DFT results

When ThOSe (space group P4/nmm) is calculated with r²SCAN+D4, the modulus of rigidity is 66 GPa and the elastic modulus is 169 GPa.
We ran r²SCAN+rVV10 on Na2HgSnS4 (space group I-4) and found that its modulus of rigidity is 7 GPa and its elastic modulus is 18 GPa.